First-principles data

When the band of the rock of CH3 bonded to N (the highest in wavenumber of 4 such; 2 modes per cell) at the reacting site after the step N-H* + HfCp(NMe2)3 → N-Hf(C5H5)(NMe2)2* + HNMe2 on (0001) face of beta-Si3N4 carrying 6.0 NH2 sites and 6.0 NH sites per nm² (simulation cell of 1.5 nm²) is calculated with rev-vdW-DF2 (remark: such values missed their lab check in r2SCAN+rVV10; the product may have lower forms), the intensity-weighted band center in the harmonic approximation is 1226 cm^-1.

When gaseous WF2 (name: tungsten difluoride) is calculated with ωB97X-D3(BJ) (remark: a ground state's spin is unsure), the harmonic frequency 1 of 4 (lowest to highest) is 76 cm^-1, the harmonic frequency 2 of 4 (lowest to highest) is 80 cm^-1, the harmonic frequency 3 of 4 (lowest to highest) is 724 cm^-1 and the harmonic frequency 4 of 4 (lowest to highest) is 735 cm^-1.

When the band of the Si-O stretch of OH bonded to Si (mixed with the motion of the slab's own bonds; the lower in wavenumber of 2 such; one mode per cell) at the reacting site after the step O-H* + HfCl4 → O-HfCl3* + HCl on OH-terminated α-cristobalite SiO2(101) with 4.9 single Si-OH groups per nm² (simulation cell of 1.6 nm²) is calculated with r2SCAN+rVV10 (remark: such values missed their lab check in r2SCAN+rVV10; the product may have lower forms), the ν̃_harm is 928 cm^-1 and the harmonic frequency with H replaced by D is 908 cm^-1.

We ran ωB97X-D3(BJ) on gaseous AlCl3⁻ (doublet, anion of: aluminium trichloride) and found that its harmonic frequency 1 of 6 (lowest to highest) is 126 cm^-1, its harmonic frequency 2 of 6 (lowest to highest) is 126 cm^-1, its harmonic frequency 3 of 6 (lowest to highest) is 192 cm^-1, its harmonic frequency 4 of 6 (lowest to highest) is 386 cm^-1, its harmonic frequency 5 of 6 (lowest to highest) is 455 cm^-1 and its harmonic frequency 6 of 6 (lowest to highest) is 456 cm^-1.

We ran rev-vdW-DF2 on the band of the rock of CH3 bonded to N (mixed with the rock of CH3 bonded to C; the lower in wavenumber of 2 such; 5 modes per cell) at the reacting site after the step Si-H* + Hf(NEtMe)4 → Si-Hf(NEtMe)3* + HNEtMe on H-terminated Si(100)-(2×1) (one H per dimer atom) (simulation cell of 1.2 nm²) (remark: the product may have lower forms) and found that its intensity-weighted band center in the harmonic approximation is 1082 cm^-1.

When the Ti-H pair (Ti_Si–H_i) in 4H-SiC (4H polytype, charge -1, Cs symmetry, local vibrational mode: the 2nd highest of 3) is calculated with HSE06 at r2SCAN's lattice, the ν_harm is 1314 cm^-1.

When the band of the skeletal bend at Hf bonded to three Cl and two O (mixed with the antisymmetric Hf-O stretch of O bonded to four Hf; antisymmetric Hf-O stretch of O bonded to three Hf; the lower in wavenumber of 2 such; one mode per cell) at the reacting site after the step HfCl4 → HfCl3* + Cl* on bare monoclinic HfO2(-111) (1.3 nm² cell) is calculated with rev-vdW-DF2 (remark: such values missed their lab check in r2SCAN+rVV10; the product may have lower forms; less sure, as it couples to atoms that were held), the ν̃_harm is 447 cm^-1.

When the band of the C-C stretch of CH bonded to two C and Ru (mixed with the bend of CH bonded to two C and Ru; the highest in wavenumber of 4 such; 2 modes per cell) at the reacting site after the step aniline → NHPh* + H* (aniline dissociates at a bond to H) on Ru(0001) with no preadsorbed species (simulation cell of 1.0 nm²) is calculated with r2SCAN+rVV10 (remark: such values missed their lab check in r2SCAN+rVV10; the product may have lower forms), the intensity-weighted band center in the harmonic approximation is 1461 cm^-1 and the harmonic frequency with H replaced by D is 1414 cm^-1.

When the band of the O-H stretch of hydrogen-bonded OH bonded to In and Zn (one mode per cell) on OH-terminated amorphous InGaZnO4 (6.9 OH nm⁻²) (simulation cell of 1.2 nm²) is calculated with rev-vdW-DF2 (remark: such values missed their lab check in r2SCAN+rVV10; one small patch, and a learned potential made the glass), the ν̃_harm is 3478 cm^-1.

We ran DFT (PBEsol) on the band of the rock of CH3 bonded to N (mixed with the antisymmetric deformation of CH3 bonded to N; the highest in wavenumber of 3 such; one mode per cell) at the reacting site after the step O-H* + SiMe2(NMe2)2 → O-SiMe2(NMe2)* + HNMe2 on hydroxylated α-Al2O3(0001) (15.3 bridging OH/nm²) (simulation cell of 1.4 nm²) (remark: such values missed their lab check in r2SCAN+rVV10; the product may have lower forms) and found that its ν̃_harm is 1242 cm^-1.

We ran rev-vdW-DF2 on the band of the symmetric Mo-O stretch of O bonded to Mo and Zr (mixed with the skeletal bend at Zr bonded to seven O; one mode per cell) at the reacting site after the step O-H* + MoO2Cl2 → O-MoO2Cl* + HCl on hydroxylated monoclinic ZrO2(-111), with 4.5 bridging OH per nm² (1.3 nm² cell) (remark: such values missed their lab check in r2SCAN+rVV10; the product may have lower forms) and found that its ν̃_harm is 850 cm^-1.

When the band of the antisymmetric deformation of CH3 bonded to N (12 modes per cell) at the reacting site after the step O-H* + Hf(NMe2)4 → O-Hf(NMe2)3* + HNMe2 on Ge(100)-(2×1), with one OH and one H on each dimer, and every OH on the same side of the row (1.3 nm² cell) is calculated with r2SCAN+rVV10 (remark: the product may have lower forms), the intensity-weighted band center in the harmonic approximation is 1480 cm^-1 and the harmonic frequency with H replaced by D is 1064 cm^-1.